First-principles data

| Crystal | Space group | System | Functional | Remark | Result |
|---|---|---|---|---|---|
| surface reaction CH3OH* → CH3* + OH* on the (321) facet of Mo precovered with 1.8 acac nm⁻² | - | 1.67 nm² cell, acac: acetylacetonate | r2SCAN+rVV10//rev-vdW-DF2 | not checked against measurements; the layer has a lower arrangement that the search missed | reaction energy (each species adsorbed separately) -2.48 eV |
| amorphous HfO2 on an amorphous In3GaZn2O8 substrate | - | added F atom (bonded to 2 In at 2.13 to 2.32 Å and 1 Ga at 2.17 Å; 2.8 Å into the amorphous In3GaZn2O8 from the interface) at an O vacancy with added F (charge +1; 2.8 Å into the amorphous In3GaZn2O8 from the interface) in a stack | HSE | one small model of the interface | intrinsic-atomic-orbital (IAO) charge of F (ground state) -0.49 e |
| hydrogen interstitial defect in amorphous In-Sn-Zn oxide of metal composition In:Sn:Zn = 4:1:1 | - | sample mean, EF at the conduction-band edge, referenced to ½H2 | DD-PBE0 | a learned potential made the glass; the activation energy is too high, to judge by measurements on In-Ga-Zn oxides | lowest formation energy plus long-range migration barrier (charge +1) 0.06 eV |
| bare, unpassivated (001) surface of the monoclinic polymorph of HfO2 | - | Si atom (in C3H9Si; bonded to 3 C, and to O of the surface) of reacted SiMe3(NHSiMe3) (split into C3H10NSi (on Hf) and C3H9Si (on O)), adsorbed at a surface density of 0.95 × 10¹⁴ per cm² | r2SCAN+rVV10 | the surface is metastable, as it has a lower form; other products may be lower | shortest bond length Si-C 1.85 Å; longest bond length Si-C 1.87 Å; bond length Si-O (to the surface) 1.69 Å; height above the adsorbate-free surface's top heavy atom 1.7 Å |
| TiN | Fm-3m | ordered substitutional alloy with Sc occupying 1/8 of the Ti sites, neutral Ti7ScN8 cell of symmetry Fm-3m | r²SCAN | - | mean lattice constant a (of the host's cell) 4.260 Å |
| amorphous SiO2 slab bearing 4.1 OH per square nanometer of surface | - | band of the Si-O stretch of OH bonded to Si (mixed with the motion of the slab's own bonds; 4 modes per cell) at the reacting site after the step O-H* + SiMe3(NEt2) → O-SiMe2(NEt2)* + CH4, computational cell 1.5 nm² in area | GGA-PBEsol | one small patch, and a learned potential made the glass; the product may have lower forms | mean length of the stretching bonds 1.623 Å |
| N/F anion-codoped Pca21 Hf0.5Zr0.5O2, N on 1.56% and F on 1.56% of the anion sublattice | - | zero external stress, single Hf16Zr16O62NF SQS cell, lowest-lying free (unconstrained) switching path found, 32-f.u. cell | HSE06 on r2SCAN+rVV10 geometries | not checked against measurements | switching barrier 66.0 meV per formula unit |
| diamond(111), with one H on each top C atom, after replacing 9.1 H per nm² by F | - | periodic surface cell, 0.88 nm² in area | r2SCAN+rVV10 | from a provisional projection | mean F-C ICOHP (added F bonded to 1 C) -11.35 eV; mean F-C bond order ICOBI (added F bonded to 1 C) 0.85 |
| OsAl | Pm-3m | Rh at the Al position (Rh(Al)) | r²SCAN | - | Bader charge of Rh -0.13 e; magnetic moment of Rh 0 μB; relaxation volume 1.9 Å³; shortest Rh-Os distance 2.62 Å; shortest Rh-Al distance 2.98 Å |
| amorphous Al2O3 with 7.2 OH groups per square nanometer | - | reaction O-H* + SiMe3(NMe2) → O-SiMe3* + HNMe2 (first ligand exchange), slab model with a 1.11 nm² lateral cell | ωB97M-V//r2SCAN+rVV10 | r2SCAN+rVV10 missed its lab check on barriers; one patch of a glass that a learned potential made; the barrier may be largely the molecule's release from another site; the saddle may be that of another motion | activation barrier (largest rise from a minimum to a saddle) 0.91 eV; transition-state energy (relative to the separated reactants) -0.39 eV; reverse barrier (largest rise from a minimum to a saddle) 1.31 eV |
| *CH3 → *CH2 + *H on the Si/Ti-terminated Ti5Si3(0001) facet | - | - | rev-vdW-DF2 | this method missed its lab check; the program warned about an electronic state | activation barrier from the adsorbed reactant 1.09 eV |
| (111) surface of iridium with 25% of its fcc hollows occupied by oxygen in a 2×2 superstructure | - | C atom (bonded to 2 H, N and C; C-N 1.39 Å, C-C 1.51 Å) of intact adsorbed SiH3(NEt2), adsorbed at a surface density of 0.98 × 10¹⁴ per cm² | r2SCAN ΔSCF on r2SCAN+rVV10 geometries | its lab check passed, but had no case like this; at best metastable, as a reacted form is lower | core-level C 1s binding energy (from the Fermi level, calibrated to one measured line) 284.84 eV |
| a free-standing (101) film of 6 cation layers cut from anatase (I41/amd) TiO2 | - | 2×1 cell, bare, doped with 1 Ta for Ti and 1 N for O per 39 Å² cell, dopants in the middle layers | one-shot HSE06 on r2SCAN+rVV10 orbitals and geometries | not checked against measurements; one-shot gaps come out too wide in this compound; the k-mesh can miss a band edge | electron affinity (mean of both faces) 4.29 eV; theoretical band gap (counting any surface states) 3.57 eV |
| product complex formed when YCl3 exchanges ligands with Al(N(CH3)2)3 in the gas phase, giving Y(N(CH3)2)Cl2 and Al(N(CH3)2)2Cl | - | in the singlet electronic state | ωB97X-D3(BJ) | - | entropy at 298 K and 1 bar relative to the separated reactants -184.6 J/(mol K); Y-N distance (additional bond between the two reactants) 2.30 Å; Y-N Mayer bond order (additional bond between the two reactants) 0.52; total Hirshfeld charge on the first reactant's atoms -0.20 e |
| a-InGaZnO (In:Ga:Zn = 1:1:2) | - | O atom (bonded to 2 In and 2 Zn; 3.30 Å from the defect) at interstitial H (charge +1; as a hydroxyl; nearest metals Ga at 2.5 Å, In at 2.7 Å, Zn at 2.7 Å, Zn at 2.7 Å and Zn at 2.9 Å) | r²SCAN | not checked against measurements; a learned potential made the glass; without the cell's charged background, about 0.2 eV higher per unit of positive charge; with the core hole its sign may differ | initial-state O 1s binding-energy shift (relative to its element's mean in the defect-free film) -0.12 eV; initial-state O 1s binding-energy shift (relative to the same atom without the defect) 0.06 eV |
| slab of Pca2_1 Hf0.5Zr0.5O2(001) in contact on both sides with the (001) surface of short-circuited niobium electrodes | - | monodomain ferroelectric 8 cation layers thick, bcc Nb strained to be commensurate with it, ordered cation sublattice, sharp interfaces, zero of polarization at cubic fluorite | HSE06 band edges on the r2SCAN+rVV10 line-up | this method missed its lab check | electron barrier (interface that the polarization points away from) 1.81 eV; electron barrier (interface that the polarization points toward) 1.49 eV; hole barrier (interface that the polarization points away from) 3.95 eV; hole barrier (interface that the polarization points toward) 4.28 eV |